formula & symmetry & system & theory & remark & result \\
\hline
a shorted capacitor of wurtzite Al0.67Sc0.33N (0001) between Pd(110) electrodes & - & 8 cation planes thick, ordered alloy with zigzag chains of the rarer cation, fcc Pd strained to fit the film, abrupt single-domain model & r2SCAN+rVV10 & not checked against measurements; the electrode is strained by up to 5.6%; an electrode reconstructed & fraction of the bulk out-of-plane polarization retained at the center of the film 94 % \\
hexagonal Al$_{0.67}$Sc$_{0.33}$N (layered, basal planes fixed flat) with site occupancies of 2.08% Zn (cation) and 2.08% O (anion) & - & stress-free, one quasi-random Al31Sc16ZnN47O cell & DFT-PBEsol & not checked against measurements & ΔE relative to wurtzite 41.3 meV per formula unit \\
amorphous InZnO_x (In/Zn = 1/3) & - & O atom (bonded to 2 In and 2 Zn; 3.27 Å from the defect) at an O vacancy with one H 4.1 Å away (charge -1; as H on metal; the missing O was bonded to 1 In and 3 Zn; the metals nearest to the vacant site are In at 1.4 Å, Zn at 1.8 Å, Zn at 2.1 Å, Zn at 2.7 Å and Zn at 3.3 Å) & HSE06 on r2SCAN geometries & such values missed their lab check; a learned potential made the glass; it may ionize in a larger cell; metals trap two of the electrons, and in HSE06 such forms are almost never as stable as charge +1 & ¹⁷O quadrupolar coupling constant C_Q 2.79 MHz \\
HfC (hafnium monocarbide) & Fm$\bar{3}$m & migration of the W interstitial & PBEsol on r2SCAN geometries & not checked against measurements & migration barrier in all three dimensions 1.00 eV; transition-state solution energy of W, highest saddle, vs. elemental bulk W 11.27 eV \\
rutile titania & - & vacancy-Mg pair (VO–MgTi), charge 0 & DFT-r2SCAN & - & O Bader charge (one atom, 2.0 Å from the defect center) -1.24 e; average net Bader charge of 2 oxygen atoms at a distance of 2.2 Å from the defect centre -1.19 e; O Bader charge (one atom, 2.3 Å from the defect center) -1.18 e; Ti Bader charge (one atom, 2.6 Å from the defect center) 2.26 e; average net Bader charge of 5 oxygen atoms at a distance of 3.0 Å from the defect centre -1.19 e; Ti Bader charge (one atom, 3.1 Å from the defect center) 2.26 e \\
Si (silicon) & - & Bi-Au pair (BiSi–AuSi), charge +1, spin 3/2, about C3v symmetry, nucleus: Si with 4 Si at 2.34 to 2.36 Å, 3.91 Å from the atom with the most spin, mean of 6 alike & DFT-HSE06 & the ground state is unsure; the isotropic part lacks core polarization & ²⁹Si Fermi contact term -2.14 MHz; axial spin-dipolar term b of the ²⁹Si A-tensor (A∥ = a$_{iso}$ + 2b) -1.32 MHz \\
bare zinc-blende ZnS(110) & - & surface Zn atom (bonded to 3 S, and to O of the adsorbate; 0.3 Å below the adsorbate-free surface's top heavy atom) beside intact adsorbed EtOH, coverage 0.82 per nm² & r2SCAN ΔSCF on r2SCAN+rVV10 geometries & its lab check passed, but had no case like this & ΔBE(Zn 2p3/2) vs. the substrate peak -0.21 eV; initial-state contribution to the Zn 2p3/2 core-level shift relative to the substrate peak -0.58 eV; Zn 2p3/2 core-level shift from the substrate line (final-state part only) 0.37 eV \\
initially clean GaAs(110) with 8.9 Cl atoms added per nm² & - & recoil ejection of GaCl3 from the surface, kick along the outward normal to the group GaCl3 as a whole, which has 1 Ga-Cl bond to the surface and whose Ga lies 1.78 Å below the highest atom, 1.35 nm² cell at 0 K, one trajectory after a recoil of 0.6829 eV & r2SCAN molecular dynamics & - & GaCl$_3$ restoring force (t = 60.88 fs) 0.44 eV/Å; GaCl$_3$ restoring force (t = 136.79 fs) 0.32 eV/Å; GaCl$_3$ restoring force (t = 226.1 fs) 0.12 eV/Å; GaCl$_3$ restoring force (t = 333.27 fs) 0.15 eV/Å; GaCl$_3$ restoring force (t = 471.7 fs) 0.08 eV/Å \\
amorphous multicomponent oxide with In, Ga and Zn cations in a mole ratio of 1:1:4 & - & metal with a share of the trapped electrons at an O vacancy (charge 0) & LAK ΔSCF on r2SCAN geometries & not checked against measurements; a learned potential made the glass; some sites include a lasting rearrangement of the glass & mean shift in Ga 2p core-electron binding energy (ΔCEBE) across 12 sites where the atom is gallium, measured from that element's average in the defect-free film -0.31 eV; minimum Ga 2p core-level binding-energy shift over 12 Ga sites (relative to the Ga mean in the defect-free film) -0.66 eV; Ga 2p core-level binding energy shift relative to the Ga average in the defect-free film (maximum over 12 sites where the atom is Ga) -0.01 eV; intersite spread in the chemical shift of the Ga 2p photoelectron binding energy (1σ, restricted to the 12 sites where that atom is Ga) 0.17 eV \\
the reaction Ru(CH3)Cp(CO)2* + O* → Ru(cyclo[CCHCHCHCH])(CH3)(CO)2* + OH* on Ru(0001) & - & - & harmonic transition-state theory on RPBE//rev-vdW-DF2 & a ligand is bound by another atom than usual; an adsorbate's ring lies on the surface, and has nearly left its metal & base-10 logarithm of the per-site reverse rate constant in s⁻¹ at 300 °C and unit coverages -3.5 \\
a free-standing (111) film of 5 cation layers cut from polar orthorhombic (Pca21) Hf0.5Zr0.5O2 & - & polar axis c, Hf and Zr in alternate planes, with 1 × (O²⁻ added on the positive face and O²⁻ taken off on the negative face) per 45 Å² cell & one-shot HSE06 on r2SCAN+rVV10 orbitals and geometries & not checked against measurements; the k-mesh can miss a band edge & χ (bulk CBM, P⁺ surface) 1.28 eV; electron affinity χ of the negatively poled surface, referenced to the bulk conduction band minimum 1.01 eV \\
a CuInP2S6-type monolayer of CuGaP2Se6 & - & relaxed from a polar start, dipole pointing up & r2SCAN+rVV10 & not checked against measurements; another form is lower than the polar one & zone-center VBM energy with the top-side vacuum level set to zero -5.577 eV; CBM at Γ vs. vacuum (top surface) -4.342 eV \\
amorphous In-Zn oxide (In:Zn = 5:1) & - & In atom (with a share of the trapped electrons; neighbours O at 2.04, 2.09 and 2.11 Å; nearest metal In at 2.88 Å; 1.65 Å from the defect) at an O vacancy (charge 0; the missing O was bonded to 3 In; nearest metals In at 1.6 Å, In at 1.7 Å, In at 2.0 Å and In at 3.8 Å) & LAK ΔSCF on r2SCAN geometries & not checked against measurements; a learned potential made the glass & E$_B$(In 3d) − ⟨E$_B$(In 3d, defect-free film)⟩ -0.12 eV \\
[Cd(C$_4$H$_4$O$_6$)(H$_2$O)$_5$](aq) ⇌ [Cd(C$_4$H$_4$O$_6$)(OH)(H$_2$O)$_2$]⁻(aq) + 2 H$_2$O + H⁺(aq) & - & ligand, in any protonation state: L-tartrate & r2SCAN-D4/SMD//B3LYP-D4 with 12 explicit outer waters & the same calculation in ωB97M-V/SMD missed its lab check; the method's mean absolute error on like measurements is 2.6 log units & acidity constant pK_a at 25 °C 6.4 \\
ZnInGaO$_4$ (indium gallium zinc oxide) & R3m & K substitutional on In (KIn), ordered model, charge -2 & DFT-r2SCAN & - & separation between the potassium atom and each of its 3 nearest oxygen atoms 2.51 Å; K–O stretching force constant for the 3 nearest O neighbors 2.7 eV/Å²; 4th to 6th shortest K–O interatomic distance 2.53 Å; radial spring constant between potassium and the 4th to 6th closest oxygen atoms 2.4 eV/Å² \\
α-aluminum oxide & - & Co substitutional on Al (CoAl), charge +1, spin 1/2, about C3 symmetry, nucleus: O with 4 Al at 1.83 to 1.98 Å, 3.79 Å from the atom with the most spin, mean of 3 alike & DD-PBE0 on HSE06 geometries & - & ¹⁷O Fermi contact term -0.78 MHz; anisotropic ¹⁷O hyperfine coupling constant b (A∥ = a + 2b) -0.41 MHz; oxygen-17 quadrupole coupling constant (QCC) 2.34 MHz; ∫(ρ↑ − ρ↓) dV over the atom's Voronoi cell 0.001 electrons \\
InAs (indium(III) arsenide) & F$\bar{4}$3m & under a constant hydrostatic tension of 2 GPa, in tension along [111], other stresses relaxed, stress and strain counted from the hydrostatic state & DFT-r2SCAN & - & bond distance r_In–As (bond with the largest elongation, ε$_{tensile}$ = 0%) 2.679 Å; bond distance r_In–As (bond with the largest elongation, ε$_{tensile}$ = 1%) 2.694 Å; bond distance r_In–As (bond with the largest elongation, ε$_{tensile}$ = 2.5%) 2.719 Å; bond distance r_In–As (bond with the largest elongation, ε$_{tensile}$ = 5%) 2.765 Å; bond distance r_In–As (bond with the largest elongation, ε$_{tensile}$ = 7.5%) 2.821 Å; bond distance r_In–As (bond with the largest elongation, ε$_{tensile}$ = 10%) 2.886 Å \\
MoO$_2$I$_2$* → MoO$_2$I* + I* on Mo(321) precovered with 7.2 CO/nm² & - & 1.11 nm² cell & harmonic transition-state theory on r2SCAN+rVV10//rev-vdW-DF2 & the same calculation in rev-vdW-DF2 missed its lab check on clean surfaces' barriers; the layer rearranges into a higher form than its reference, and a lower one may exist; it may split as it lands; the saddle has no imaginary mode on a rigid slab; the surface itself rearranges; may be too fast, as any rise to the separated fragments isn't counted & log10(k$_f$/s⁻¹) at 200 °C 12.5; log10(k$_f$/s⁻¹) at 300 °C 12.5; log10(k$_f$/s⁻¹) at 400 °C 12.5 \\
amorphous multicomponent oxide with In, Ga and Zn cations in a mole ratio of 1:3:2 & - & Zn atom (bonded to 4 O; 3.74 Å from the defect) at an O vacancy holding one H (charge -1; as H on metal; the missing O was bonded to 2 Ga and 1 Zn; nearest metals Ga at 1.5 Å, Ga at 1.7 Å, Zn at 2.3 Å, Ga at 3.2 Å and Ga at 3.3 Å) & HSE06 on r2SCAN geometries & such values missed their lab check; a learned potential made the glass; metals trap two of the electrons, and in HSE06 such forms are almost never as stable as charge +1 & C_Q(⁶⁷Zn) -33.7 MHz \\
free-standing HfO$_2$ slab (parent phase: polar orthorhombic Pca21, orientation: (011), cation layers: 8) & - & polar axis c, with 5 H2O taken up on each face per 37 Å² cell & LDA on r2SCAN+rVV10 geometries & the same calculation in r2SCAN+rVV10 missed its lab check; includes the effect of the field from its faces' net charge; the bare film is only metastable & ΔE per adsorbed H$_2$O with respect to the clean film (negative when adsorption is favored) -1.529 eV \\
CoSi$_2$(111) (Si/Co/Si trilayer termination) + 8.2 Cl/nm² (adsorbed on the bare surface) & - & removal of one surface atom as CoCl3(g), 1.10 nm² cell & r2SCAN+rVV10 & not checked against measurements; an upper bound & energy cost of removal at the easiest site found, with any ligands abstracted from the surface 7.15 eV \\
MoC (molybdenum monocarbide) & P$\bar{6}$m2 & dissolved Cr, rich limits set by the pure elements or spontaneous vacancies, ignoring other compounds & PBEsol on r2SCAN geometries & not checked against measurements & Q$_{int}$ (equilibrium, Mo-rich, from the most stable site) 7.27 eV; Q$_{int}$ (equilibrium, C-rich, from the most stable site) 7.72 eV \\
H$_2$O$_2$-induced Ge–N bond breaking without O–O dissociation at an oxidized germanium nitride surface in water (cluster model: GeF$_3$-NHGe(OH)$_3$) & - & 3 further explicit waters, etchant at 1 mol/L, associative path & ωB97M-V/SMD//B3LYP-D4 & this method missed its lab check & electronic energy of the entrance-channel complex relative to the separated-reactant asymptote -43.0 kJ/mol; ΔE‡_el (separated reactants → TS1, Ge-O bond formation) -38.7 kJ/mol; ΔE$_{elec}$ of the first intermediate (adduct) vs. separated reactants -76.4 kJ/mol; electronic energy of the second saddle point (H transfer) relative to the separated-reactant asymptote -73.5 kJ/mol; electronic energy of the second reaction intermediate (adduct) measured from the reactants at infinite separation -90.7 kJ/mol; ΔE$_{elec}$ of the third TS (2 H transfers) relative to the isolated reactants -56.4 kJ/mol \\
a Ga vacancy with added 3 H near the interface of SiO2 on the polar faces of GaN & - & 3.3 Å into the GaN from interface 1, the Ga face, (0001), of GaN against SiO2 & DFT-r2SCAN & one site in one model; this method missed its lab check & d(N-H), q = 0 1.015 Å; harmonic N–H stretching wavenumber in charge state 0 3495 cm^-1; anharmonic N-H stretch LVM frequency, charge state 0 3343 cm^-1; harmonic N-D bond-stretching wavenumber, charge state q = 0 2554 cm^-1; anharmonically corrected N-D stretch wavenumber for charge state 0 2472 cm^-1 \\